DFT results

D022 TaAl3 (I4/mmm) (+2.25% shear strain between [100] and [001]) was studied in r2SCAN, where its density of states within about 0.2 eV of the Fermi level equals 0.150 states/eV per atom, its mean Fermi velocity equals 3.364 10⁵ m/s, its energy relative to the unstrained cell equals 2.885 meV/atom and its shear stress equals 2.630 GPa. Sn$_{3}$SiGe$_{4}$ (Amm2, orthorhombic) (+1% (100) biaxial strain) was studied in PBEsol, where its density of states within about 0.2 eV of the Fermi level equals 0.092 states/eV per atom, its energy relative to the unstrained cell equals 1.815 meV/atom and its mean in-plane stress, positive in tension equals 1.081 GPa. Within HSE12s+SOC, AuCu2Al (Pmmm) (remark: doubtful: the k-mesh, or the interpolation on it, may be too coarse) is found to have a density of states within about 0.2 eV of the Fermi level of 0.231 states/eV per atom and a mean Fermi velocity of 11.81 10⁵ m/s. Within r2SCAN, HfPd (Cmcm) is found to have a density of states within about 0.2 eV of the Fermi level of 0.578 states/eV per atom, a mean Fermi velocity of 3.425 10⁵ m/s, a Drude plasma energy (mean over directions) of 3.586 eV and a resistivity times mean free path, ρλ (mean over directions) of 16.96 10⁻¹⁶ Ω m². VGeP (P4/nmm, tetragonal) was studied in HISS, where its density of states within about 0.2 eV of the Fermi level equals 0.127 states/eV per atom, its shear modulus (Hill average) equals 139.5 GPa, its Young's modulus (Hill average) equals 332.4 GPa, its elastic constant C11 equals 364.9 GPa, its elastic constant C12 equals 90.90 GPa and its elastic constant C13 equals 61.28 GPa. 211 MAX phase Ta$_{2}$AlC (-3% (11$\bar{2}$0) biaxial strain) was studied in r2SCAN, where its density of states within about 0.2 eV of the Fermi level equals 0.277 states/eV per atom, its energy relative to the unstrained cell equals 32.51 meV/atom and its mean in-plane stress, positive in tension equals -12.62 GPa. Within r2SCAN, ZrNb$_{2}$Mo$_{3}$ (P4/mmm, tetragonal) is found to have a density of states within about 0.2 eV of the Fermi level of 1.007 states/eV per atom, a Drude plasma energy (mean over directions) of 7.042 eV, a Drude plasma energy (in the basal plane) of 7.508 eV, a Drude plasma energy (along c) of 6.003 eV, a resistivity times mean free path, ρλ (mean over directions) of 6.542 10⁻¹⁶ Ω m² and a resistivity times mean free path, ρλ (in the basal plane) of 5.761 10⁻¹⁶ Ω m². Within PBEsol, Si$_{4}$C$_{3}$Ge (P$\bar{4}$3m, cubic) (pressure: 3 GPa) is found to have a density of states within about 0.2 eV of the Fermi level of 0.146 states/eV per atom. Within HSE06, V$_{3}$Mo$_{2}$ (R$\bar{3}$m, rhombohedral) (pressure: 3 GPa) is found to have a density of states within about 0.2 eV of the Fermi level of 0.548 states/eV per atom. Within r2SCAN+SOC, AsBi<sub>3</sub>NbTa<sub>3</sub> (Cm, No. 8) is found to have a density of states within about 0.2 eV of the Fermi level of 0.323 states/eV per atom. Within LAK, WPt$_{3}$In$_{2}$ (P4/mmm, tetragonal) is found to have a density of states within about 0.2 eV of the Fermi level of 0.530 states/eV per atom. MoAs$_{2}$ (C2/m, monoclinic) (initial space group C2/m) was studied in PBEsol, where its density of states within about 0.2 eV of the Fermi level equals 0.349 states/eV per atom, its shear modulus (Hill average) equals 95.47 GPa, its Young's modulus (Hill average) equals 237.9 GPa, its Poisson's ratio (Hill average) equals 0.246, its longitudinal speed of sound in a polycrystal equals 5.882 km/s and its transverse speed of sound in a polycrystal equals 3.413 km/s. Within r2SCAN+SOC, PdF3 (R-3c) is found to have a density of states within about 0.2 eV of the Fermi level of 0.564 states/eV per atom. Within PBEsol+SOC, Sc$_{2}$HfRu$_{2}$ (P$\bar{3}$m1, trigonal) is found to have a density of states within about 0.2 eV of the Fermi level of 0.654 states/eV per atom. Within PBEsol, Ti$_{2}$InZn (P4/mmm, tetragonal) is found to have a density of states within about 0.2 eV of the Fermi level of 1.062 states/eV per atom, a mean Fermi velocity of 2.390 10⁵ m/s, a shear modulus (Hill average) of 55.10 GPa, a Young's modulus (Hill average) of 142.6 GPa, an elastic constant C11 of 162.1 GPa and an elastic constant C12 of 94.18 GPa. MnFeO$_{2}$ (P4/mmm, tetragonal) was studied in rVV10, where its density of states within about 0.2 eV of the Fermi level equals 0.685 states/eV per atom, its mean Fermi velocity equals 3.486 10⁵ m/s, its spin polarisation near the Fermi level equals -37.33 % and its largest spin moment on one atom equals 3.063 μB. Heusler TaNi$_{2}$Ga was studied in LDA, where its density of states within about 0.2 eV of the Fermi level equals 0.525 states/eV per atom and its mean Fermi velocity equals 3.746 10⁵ m/s. Mg2Y3Ag (P4/mmm) (on the lattice of Mg2Sc3Ag) was studied in r2SCAN+D3(BJ)-ATM, where its density of states within about 0.2 eV of the Fermi level equals 0.710 states/eV per atom. Within LAK, AgYAl (P6$_{3}$/mmc, hexagonal) is found to have a density of states within about 0.2 eV of the Fermi level of 0.497 states/eV per atom. In$_{5}$P$_{2}$Bi$_{3}$ (I$\bar{4}$m2, tetragonal) was studied in HISS, where its density of states within about 0.2 eV of the Fermi level equals 0.028 states/eV per atom. Ge$_{5}$Si$_{2}$C (Cmm2, orthorhombic) was studied in HSEsol, where its density of states within about 0.2 eV of the Fermi level equals 0.029 states/eV per atom. Mo$_{2}$O$_{3}$ (R$\bar{3}$c, rhombohedral) was studied in PBEsol, where its density of states within about 0.2 eV of the Fermi level equals 0.156 states/eV per atom. Ba$_{3}$SrN$_{4}$I$_{2}$ (P1, triclinic) was studied in r2SCAN+rVV10, where its density of states within about 0.2 eV of the Fermi level equals 0.456 states/eV per atom. Within HSE06, LuIr$_{2}$ (Fd$\bar{3}$m, cubic) is found to have a density of states within about 0.2 eV of the Fermi level of 0.445 states/eV per atom.